DFT results

When a Zn atom (bonded to 4 O; 3.62 Å from the defect) at interstitial H (charge -1; as H on metal; nearest metals In at 1.8 Å, In at 1.9 Å, Ga at 3.1 Å, Ga at 3.2 Å and Zn at 3.4 Å) in amorphous InGaZnO4 is calculated with r2SCAN (remark: not checked against measurements; a learned potential made the glass; usually not the lowest form at this charge; includes a lasting rearrangement of the glass; without the cell's charged background, about 0.2 eV higher per unit of positive charge; with the core hole its sign may differ), the initial-state Zn 1s binding-energy shift (relative to its element's mean in the defect-free film) is 0.10 eV and the initial-state Zn 1s binding-energy shift (relative to the same atom without the defect) is -0.43 eV.